Calculated properties

According to r²SCAN+rVV10, monoclinic Ca2LaInSe4 (P2/m) (T = 300 K) (remark: These force constants put the top of the spectrum at 230 cm⁻¹, where frozen waves give 243, so the fit is doubtful) has a lattice thermal conductivity of 1.9 W/(m K), an isotopically pure lattice thermal conductivity of 1.9 W/(m K), a lattice thermal conductivity in 100 nm grains of 1.6 W/(m K), a lattice thermal diffusivity of 1.3 mm²/s, an isochoric heat capacity of 1.43 MJ/(m³ K) and a heat capacity weighted anharmonic linewidth percent of frequency of 2.2.
According to r²SCAN+U, rhombohedral In3CrO6 (R-3) (T = 300 K) has a lattice thermal conductivity of 14 W/(m K), an isotopically pure lattice thermal conductivity of 14 W/(m K), a lattice thermal conductivity in 100 nm grains of 6.1 W/(m K), a lattice thermal diffusivity of 5.3 mm²/s, an isochoric heat capacity of 2.63 MJ/(m³ K) and a heat capacity weighted anharmonic linewidth percent of frequency of 1.4.
According to r²SCAN+rVV10, Au2TeS (Cm) (at 600 K) has a lattice thermal conductivity of 2.2 W/(m K), an isotopically pure lattice thermal conductivity of 2.2 W/(m K), a lattice thermal conductivity in 100 nm grains of 1.8 W/(m K), a lattice thermal diffusivity of 1.3 mm²/s, an isochoric heat capacity of 1.69 MJ/(m³ K) and a heat capacity weighted anharmonic linewidth percent of frequency of 2.7.
At the r²SCAN level, PtS (P42/mmc) (at 300 K) shows a lattice thermal conductivity of 75 W/(m K), an isotopically pure lattice thermal conductivity of 79 W/(m K), a lattice thermal conductivity in 100 nm grains of 27 W/(m K), a lattice thermal diffusivity of 39 mm²/s, an isochoric heat capacity of 1.92 MJ/(m³ K) and a heat capacity weighted anharmonic linewidth percent of frequency of 0.21.